Compound; Symmetry; Case; Functional; Remark; Result
pristine (010) facet of β-phase Ga2O3; -; "C atom (bonded to 3 H and N; 2.3 Å above the adsorbate-free surface's top heavy atom) of intact adsorbed HfCp(NMe2)3, adsorbed at an areal density of 0.73/nm²"; PBEsol ΔSCF on r2SCAN+rVV10 geometries; "its lab check passed, but had no case like this; the surface is metastable, as it has a lower form; partly dissociated, with a bond stretched by over 18%; a bond of the surface opens"; core-level C 1s binding energy (from the vacuum level of the adsorbate-free surface, calibrated to one measured line) 290.46 eV
Ni(iPr-amd)2 adsorbed on Al/Ni-terminated NiAl(110) precovered with 8.5 H per nm²; -; 1.64 nm² cell, iPr-amd: N,N'-diisopropylacetamidinate; optB88-vdW//rev-vdW-DF2; the same calculation in rev-vdW-DF2 missed its lab check on clean surfaces; "adsorption energy (negative if bound) -1.93 eV; change in adsorption energy from the clean surface (positive if weaker) 0.43 eV"
cubic diamond (C); -; substitutional Bi, 1 × 10²⁰ cm⁻³ neutral defects, each with 1 unpaired spin; r2SCAN + T-matrix and Boltzmann transport; "this method missed its lab check; leaves out scattering by the defect's spin or reorientation"; "lattice thermal conductivity at 300 K (with only the defect's mass change) 488 W/(m K); lattice thermal conductivity at 300 K (with only the defect's force-constant change) 555 W/(m K)"
ZrSiO4; I41/amd; La on Zr's site next to a vacancy of O, in its lowest form at each charge; HSE06; "the supercell may bias an open shell's anisotropy; not checked against measurements"; "lowest principal value of the elastic dipole (positive if it expands the crystal) (charge -2, Fermi level at the valence band top) 15.1 eV; middle principal value of the elastic dipole (positive if it expands the crystal) (charge -2, Fermi level at the valence band top) 22.7 eV; highest principal value of the elastic dipole (positive if it expands the crystal) (charge -2, Fermi level at the valence band top) 29.2 eV"
BN; No. 216; C replacing B adjacent to H at an interstitial site, charge -1, spin 1/2, about Cs symmetry, nucleus: B with 4 N at 1.49 to 1.59 Å, 2.38 Å from the atom with the most spin; r2SCAN on HSE06 geometries; "this charge is never the stable one; in a test radical the isotropic part was over 25% off the all-electron value"; "isotropic ¹¹B hyperfine coupling a 4.24 MHz; axial ¹¹B hyperfine coupling b (A∥ = a + 2b) 1.82 MHz"
slab model of the tetragonal Hf0.5Zr0.5O2 (001) surface (P42/nmc, free-standing, 6 cation layers); -; indices based on a 3.6 × 3.6 × 5.2 Å unit cell, alternating Hf/Zr layers, 1 NH substituted for O per 26 Å² on each side; LDA on r2SCAN+rVV10 geometries; "not checked against measurements; the bare film is only metastable; it may have no barrier to the lower form; only metastable"; energy change from the bare film (per O replaced by NH, taking up NH3 and giving off H2O, negative if favorable) 0.939 eV
SiH2(NHtBu)2 adsorbed on bare rutile TiO2(110); -; not dissociated, surface concentration 0.65E14 cm-2; r2SCAN+rVV10; at best metastable, as a reacted form is lower in r2SCAN+rVV10; "deformation energy of the surface 0.75 eV; deformation energy of the adsorbate 1.21 eV; interaction energy of the deformed adsorbate and surface -3.98 eV; nonlocal dispersion term of the adsorption energy -0.99 eV"
non-crystalline InGaZnO4; -; "O atom (bonded to 1 In, 1 Ga and 1 Zn; 3.22 Å from the defect) at an O vacancy (charge +2; the missing O was bonded to 2 In and 2 Ga; nearest metals In at 2.2 Å, Ga at 2.3 Å, Ga at 2.4 Å, In at 2.7 Å and Ga at 3.3 Å)"; r2SCAN; "not checked against measurements; a learned potential made the glass; without the cell's charged background, about 0.2 eV higher per unit of positive charge; with the core hole its sign may differ"; "initial-state O 1s binding-energy shift (relative to its element's mean in the defect-free film) -0.16 eV; initial-state O 1s binding-energy shift (relative to the same atom without the defect) 0.13 eV"
free-standing (-111) slab of monoclinic (P21/c) ZrO2 with 6 cation layers; -; 2 H2O on each face, 2 Gd_Zr + 1 V_O per 44 Å² cell, dopants in the subsurface cation layer; r2SCAN on r2SCAN+rVV10 geometries; the same calculation in r2SCAN+rVV10 missed its lab check; segregation energy from the film's middle (negative if favorable) -0.246 eV per Gd
HCOOH adsorbed on the MeCp-precovered Rh(211) surface (1.7 MeCp/nm²); -; surface cell area 1.78 nm²; optB88-vdW//rev-vdW-DF2; "the same calculation in rev-vdW-DF2 missed its lab check on clean surfaces; the layer has a lower arrangement that the search missed; the clean surface's cell may differ in width"; change in adsorption energy from the clean surface (positive if weaker) -0.05 eV
hydroxyl-terminated alpha-Al2O3(1-102) with 4.1 terminal and 4.1 bridging OH groups per square nanometer; -; C atom (bonded to 2 H, C and S) of intact adsorbed EtSH, adsorbed at an areal density of 0.82/nm²; r2SCAN ΔSCF on r2SCAN+rVV10 geometries; "not checked against measurements; at best metastable, as a reacted form is lower"; "core-level C 1s binding-energy shift (relative to C bonded to 2 H, C and S in gaseous EtSH) -1.13 eV; initial-state part of the C 1s shift (relative to C bonded to 2 H, C and S in gaseous EtSH) 0.03 eV; final-state (screening) part of the C 1s shift (relative to C bonded to 2 H, C and S in gaseous EtSH) -1.16 eV"
gallium zinc oxide (amorphous, 1 Ga per 5 Zn); -; mean spectrum of 8 random O atoms, pristine structure from quench run 3, 1 eV line broadening, absolute energy scale set by the measured peak of ZnO; r2SCAN with a full core hole; "not checked against measurements; a learned potential made the glass"; peak cross-section of the O K-edge absorption (the only peak) 1.04 Mb
diamond (Fd-3m) with Si on 0.781% of the C sites (1.4×10²¹ cm⁻³); -; periodic array of neutral dopants, at the undoped r2SCAN lattice, no spin-orbit coupling; r2SCAN; not checked against measurements; "shift of the valence band edge on doping (aligned at the host's cores) 0.072 eV; spectral weight kept by the valence band edge 96 %; share of the valence band edge on Si 2.1 %; shift of the conduction band edge on doping (aligned at the host's cores) -0.022 eV; spectral weight kept by the conduction band edge 98 %; share of the conduction band edge on Si 2.4 %"
thermal ALD of Ir on Ir(100) using sequential pulses of Ir(hfac)(CO)2, O3 and H2; -; doses: 10 Pa for 2 s then 100 Pa for 10 s then 100 Pa for 10 s, with 5 s purges, hfac: hexafluoroacetylacetonate; a mean-field microkinetic model on rev-vdW-DF2 (worse than guessing on published processes); "this model missed its lab check; the model has no sink for the precursor's carbon, so any that stays limits growth; self-limited growth; the cycles swing, perhaps falsely, and their mean is taken"; net Ir growth per cycle (200 °C) 1.4 atoms/nm²
SiH2CH3 adsorbed on Co/Si-terminated CoSi(100) precovered with 0.6 iPr-dad per nm²; -; 1.56 nm² cell, iPr-dad: 1,4-diisopropyl-1,4-diazabutadiene; RPBE//rev-vdW-DF2; "the same calculation in rev-vdW-DF2 missed its lab check on clean surfaces; the clean surface's cell may differ in width"; change in adsorption energy from the clean surface (positive if weaker) -0.03 eV
Al7BN8; No. 8; Cr replacing Al, ordered alloy, Wyckoff position 4b, coordinated by 4 N at an average distance of 1.90 Å; r2SCAN; this charge state isn't settled; Bader charge of the Cr atom (defect charge -2) 0.83 e